Simulation summary

- orthorhombic AsInSe3 (Cmc21, orthorhombic): r2SCAN+rVV10 in-plane effective electron mass m*_e,∥ 0.24 mₑ, DOS effective mass m_d* of the conduction band 0.44 mₑ, 300 K effective density of conduction-band states N_C 7.3e+18 cm⁻³, energy separation between the two lowest conduction bands 0.10 eV, effective mass of a hole (m*_h) 0.59 mₑ, hole effective mass parallel to the layers 0.42 mₑ
- monoclinic Sn2O(C4O4)·H2O (C2/m, monoclinic): r2SCAN+rVV10 in-plane effective electron mass m*_e,∥ 3.3 mₑ, DOS effective mass m_d* of the conduction band 7.6 mₑ, 300 K effective density of conduction-band states N_C 5.3e+20 cm⁻³, energy separation between the two lowest conduction bands 0.00 eV, effective mass of a hole (m*_h) 0.83 mₑ, hole effective mass parallel to the layers 0.72 mₑ
- monoclinic Cl2Sn3Te2 (C2/m, monoclinic): r2SCAN+rVV10 in-plane effective electron mass m*_e,∥ 0.19 mₑ, DOS effective mass m_d* of the conduction band 0.17 mₑ, 300 K effective density of conduction-band states N_C 1.8e+18 cm⁻³, energy separation between the two lowest conduction bands 1.47 eV, effective mass of a hole (m*_h) 0.20 mₑ, hole effective mass parallel to the layers 0.15 mₑ
- ZrS2Cl2 (C2/m): r2SCAN+rVV10 in-plane effective electron mass m*_e,∥ 4.7 mₑ, DOS effective mass m_d* of the conduction band 7.1 mₑ, 300 K effective density of conduction-band states N_C 4.7e+20 cm⁻³, energy separation between the two lowest conduction bands 0.61 eV, effective mass of a hole (m*_h) 2.3 mₑ, hole effective mass parallel to the layers 4.2 mₑ
- monoclinic C2H5IN6PbS (P21/c, monoclinic): r2SCAN+rVV10 in-plane effective electron mass m*_e,∥ 2.5 mₑ, DOS effective mass m_d* of the conduction band 4.0 mₑ, 300 K effective density of conduction-band states N_C 2e+20 cm⁻³, energy separation between the two lowest conduction bands 0.00 eV, effective mass of a hole (m*_h) 3.5 mₑ, hole effective mass parallel to the layers 2.7 mₑ
- triclinic Cl4LiPd (P-1, triclinic): r2SCAN+rVV10 in-plane effective electron mass m*_e,∥ 2.3 mₑ, DOS effective mass m_d* of the conduction band 5.8 mₑ, 300 K effective density of conduction-band states N_C 3.5e+20 cm⁻³, separation between the lowest conduction band and the next one of the same spin 0.00 eV, effective mass of a hole (m*_h) 9.8 mₑ, hole effective mass parallel to the layers 7.8 mₑ
- monoclinic C6H6N4O3Pb (P21/c, monoclinic): r2SCAN+rVV10 in-plane effective electron mass m*_e,∥ 5.0 mₑ, DOS effective mass m_d* of the conduction band 7.4 mₑ, 300 K effective density of conduction-band states N_C 5e+20 cm⁻³, energy separation between the two lowest conduction bands 0.00 eV, effective mass of a hole (m*_h) 2.5 mₑ, hole effective mass parallel to the layers 1.7 mₑ
- orthorhombic molybdenum(IV) fluoride (Fmmm, orthorhombic): r2SCAN+U+rVV10 in-plane effective electron mass m*_e,∥ 6.0 mₑ, DOS effective mass m_d* of the conduction band 5.6 mₑ, 300 K effective density of conduction-band states N_C 3.4e+20 cm⁻³, separation between the lowest conduction band and the next one of the same spin 1.17 eV, effective mass of a hole (m*_h) 11 mₑ, hole effective mass parallel to the layers 20 mₑ